Calculated properties

Q: What does hybrid DFT (HSE06) give for manganese fluorotitanate (MnTiF₆) (space group #225) (remark: doubtful)?
A: The conduction-band effective mass is 3.61 m_e.

Task: estimate the SCAN+rVV10 result for a neutral missing tantalum atom (Va_{Ta}) (16-fold site) in Ta₁₂V (space group #166) (52-atom cell).
Answer: DOS within ~0.4 eV of E_F 0.979 states/eV per atom

Task: estimate the hybrid DFT (HSE06) result for a lithium atom occupying a silicon lattice site (Li_{Si}) in Nb₃Si₂ (space group #127) (6.25% Li).
Answer: DOS within ~0.4 eV of E_F 0.404 states/eV per atom

Q: What does hybrid DFT (HSE06) give for Cd substituting for Pd in Y2Pd2In (space group P4/mbm) (1 in 12)?
A: The energy of substitution is 1.6 eV.